With PW91, we obtain for L12 AuAg₃ (space group Pm3̄m) (remark: doubtful: it includes the strain energy of another functional's geometry) a ΔH_mix from the Fm3̄m end members Au and Ag of -45.75 meV atom⁻¹. Calculations on L12 Au₃Ag with MACE-MPA-0 (machine-learned potential) yield a ΔH_mix from the Fm3̄m end members Au and Ag of -41.19 meV atom⁻¹.